Calculations on 2H-MoS2 (P63/mmc) with Cl on 2.08% of the S sites (7.7×10²⁰ cm⁻³) (bulk layered crystal, periodic array of neutral dopants, at the undoped r2SCAN+rVV10 lattice, site symmetry m, no spin-orbit coupling) with HSE06 on r2SCAN+rVV10 geometries (remark: not checked against measurements; another form is close in energy, and other methods may prefer it) yield a share of the conduction band edge on Cl of 1.1 % and a spin splitting of the conduction band edge (minority minus majority) of 0.008 eV.